Nb₄Cu₃ [P6/mmm]
functional: PET-MAD-S 1.6 (machine-learned potential)
compression modulus: 170 GPa

PdAu2F5 [C2/m], +1% uniaxial strain along [100]
functional: r²SCAN+D3(BJ)
remark: doubtful
cell length b: 10.29 Å
minimum distance from Au to its nearest neighbors: 2.084 Å
d_max from Au to its first coordination shell: 2.084 Å

Rb₃NiO₂ [P4₂/mnm], +2.25% [110] uniaxial strain, lateral dimensions fixed
functional: HSE06
maximum site-projected spin moment: 0.951 Bohr magnetons

RbScTe2 [R-3m]
functional: LDA
single-crystal elastic constant C13: 26.71 GPa
single-crystal elastic constant C33: 71.00 GPa
single-crystal elastic constant C44: 28.55 GPa
VRH Poisson's ratio: 0.259
longitudinal sound speed in the polycrystalline material: 3.717 km s⁻¹
transverse acoustic velocity vT in polycrystalline form: 2.121 km s⁻¹